amorphous GaZnO_x (Ga/Zn = 2/1), Ga atom (bonded to 4 O; 3.79 Å from the defect) at an O vacancy holding one H (charge -1; as H on metal; the missing O was bonded to 3 Ga; nearest metals Ga at 1.2 Å, Ga at 1.8 Å, Ga at 2.8 Å, Ga at 2.9 Å and Zn at 3.5 Å) by HSE06 on r2SCAN geometries (remark: such values missed their lab check; a learned potential made the glass; metals trap two of the electrons) → quadrupole coupling C_Q of ⁷¹Ga -27.2 MHz
amorphous InGaO_x (In/Ga = 1/5), Ga atom (bonded to 5 O; 3.82 Å from the defect) at an O vacancy (charge 0; the missing O was bonded to 3 Ga; nearest metals Ga at 1.5 Å, Ga at 1.7 Å, Ga at 1.9 Å, Ga at 3.6 Å and Ga at 3.6 Å) by LAK on r2SCAN geometries (remark: such values missed their lab check; a learned potential made the glass) → quadrupole coupling C_Q of ⁷¹Ga -19.1 MHz
amorphous GaZnO_x (Ga/Zn = 5/1), Ga atom (bonded to 4 O; 3.29 Å from the defect) at an O vacancy holding one H (charge +1; as H on metal; the missing O was bonded to 2 Ga and 1 Zn; nearest metals Ga at 2.0 Å, Ga at 2.0 Å, Zn at 2.6 Å, Ga at 3.1 Å and Ga at 3.3 Å) by DFT (r2SCAN) (remark: such values missed their lab check; a learned potential made the glass) → quadrupole coupling C_Q of ⁷¹Ga 18.1 MHz, field-gradient asymmetry η 0.20
amorphous InGaO_x (In/Ga = 1/2), Ga atom (bonded to 4 O; 3.97 Å from the defect) at an O vacancy holding one H (charge +1; as H on metal; the missing O was bonded to 1 In and 2 Ga; nearest metals Ga at 1.7 Å, In at 2.2 Å, Ga at 2.4 Å, In at 3.2 Å and Ga at 3.6 Å) by HSE06 on r2SCAN geometries (remark: such values missed their lab check; a learned potential made the glass) → quadrupole coupling C_Q of ⁷¹Ga -19.4 MHz